Compound, Symmetry, System, Method, Remark, Result, experiment
RhPt2Al4, R-3m, -, HSE, -, density of states within about 0.2 eV of the Fermi level 0.113 states/eV per atom, -
Al4Ni2Co(100) slab, C2/m, 13.1-Å-thick slab, vdW-DF3-opt2, -, density of states within about 0.2 eV of the Fermi level 0.368 states/eV per atom, -
PtIn2, I4/mcm, "(101) surface, 10.6 Å film", r²SCAN, -, mean distance to the nearest neighbour 2.757 Å; distance between the film's outermost nuclei 9.364 Å; shortest distance between two atoms 2.690 Å, -
Zn5Cd2S6Te, R3m, "neutral S vacancy defect (site 2 of 6), supercell of 42 atoms", HSE, -, calculated widest gap near the Fermi level 0.849 eV; calculated gap between filled and empty levels 0.849 eV, -
CuAgF6(10-10) slab, R-3, 6.1-Å-thick slab, r²SCAN, doubtful, surface energy 0.7 J/m2, -
Ga3AlP2Sb2, P3m1, "(11-20) surface, 10.2 Å film", HSE, doubtful: it includes the strain energy of another functional's geometry, surface energy 0.4 J/m2, -
SnO, P212121, "(010) surface, 5.4 Å film", GGA-PBEsol, -, ionization energy 5.3 eV, "SnO (P4/nmm): ionisation energy = 4.65 eV (film, p-type, measured in air, photoelectron spectroscopy in air)"
InSb5Se4Te5, -, "neutral antisite Sb on the Se sublattice (site 1 of 4) in a sheet, supercell of 30 atoms", MS1, doubtful, work function 4.9 eV, -
CaCsSbCl6, P312, -, BLYP, -, calculated band gap 3.6 eV, -
Ga2Ni2ScLa(11-20) slab, P-3m1, 8.5-Å-thick slab, r²SCAN, -, density of states within about 0.2 eV of the Fermi level 0.911 states/eV per atom, -
Mg2NiGa3, Cmcm, -, GGA-PBEsol, -, bulk modulus 83 GPa, -
BiSr5As2, I4/mcm, -, optB88-vdW, -, density of states within about 0.4 eV of the Fermi level 0.295 states/eV per atom, -
CuNb5(110) slab, P4/mmm, 4.7-Å-thick slab, HSE, -, calculated band gap 0.0 eV, -
PrLiO2(010) slab, P21/c, 6.0-Å-thick slab, GGA-PBEsol, -, surface energy 0.9 J/m2, -
SnZr2, Pnma, "neutral Zr vacancy defect (site 1 of 2), supercell of 24 atoms", WC, -, density of states within about 0.4 eV of the Fermi level 0.920 states/eV per atom, -
Ag4Y4SeS3Te4, Pm, -, r²SCAN, -, mean electron mass 0.63 m_e, -
InAl5N3As3, Cm, "Se substituting for As (site 2 of 3), 1 in 9", PET-OMat-S (machine-learned potential), -, substitution energy -0.7 eV, -
CsKCdSn, Amm2, "neutral Sn vacancy (site 1 of 2), 32-atom cell", r²SCAN, -, mean outward shift of the defect site's first shell of neighbours -0.134 Å; largest shift of a host atom 0.337 Å, -
PtSn2Se6, C2/m, "two-dimensional structure, 2L", r²SCAN+rVV10, -, cleavage energy 0.3 J/m2, -
In2PtSc, Cmcm, -, r²SCAN, -, lattice constant a 4.266 Å; lattice constant b 10.15 Å; lattice constant c 7.628 Å, -
Pt2ScY, P21/m, "substitutional Co impurity at the Pt site (10-fold site), 1 out of 16", r²SCAN+rVV10, -, density of states within about 0.4 eV of the Fermi level 0.522 states/eV per atom, -
AlInAsSb, Cm, "neutral In vacancy defect (next to 3 As and 1 Sb), supercell of 32 atoms", GGA-PBEsol, -, calculated gap between filled and empty levels 0.000 eV, -
Ni2Pt2Co3Fe3, P4mm, -, EAM (force field), doubtful: it relaxed to a cell whose proportions differ from the given one's by over 8%, shear modulus (Hill average) 57.94 GPa; Young's modulus (Hill average) 158.5 GPa; elastic constant C11 236.5 GPa; elastic constant C12 188.3 GPa; elastic constant C13 186.8 GPa; elastic constant C33 208.1 GPa, -
ZnSrB2O5, C2, "neutral B vacancy defect, 27-atom cell, chemical potentials of the pure elements", PET-OMat-S (machine-learned potential), -, defect formation energy 8.1 eV, -